Computed values

- Mo(110) surface with a 1/2 ML (2×1) oxygen overlayer in threefold sites, surface Mo atom (bonded to 2 O and 10 Mo, and to O of the adsorbate; 1.1 Å below the adsorbate-free surface's top heavy atom) beside intact adsorbed MoOCl4, coverage 0.89 per nm²: r2SCAN+rVV10 (remark: partly dissociated, with a bond stretched by over 18%; at best metastable, as a reacted form is lower) d_min(Mo–O) 2.03 Å, d_max(Mo–O) 2.06 Å, min. Mo-Mo bond distance 2.66 Å, d_max(Mo–Mo) 3.18 Å, interatomic distance of the Mo-O bond (substrate to adsorbate) 2.22 Å